According to r²SCAN+rVV10, the etch step (*CH2)Si(CH3)3 + H2O(g) → *CH3 + Si(CH3)3(OH)(g) (H2O breaking the last Si-C back bond) on α-cristobalite SiO<sub>2</sub> cut along the (101) plane and hydroxylated to 4.9 Q³ Si–OH groups per nm² (1.63 nm² cell) has a zero-point correction to the activation barrier (from the adsorbed state) of -0.05 eV, a zero-point correction to the transition-state energy (relative to the separated reactants) of 0.05 eV, a zero-point correction to the adsorption energy before reaction of 0.11 eV and a zero-point correction to the reaction energy (from the separated reactants to the separated products) of 0.04 eV.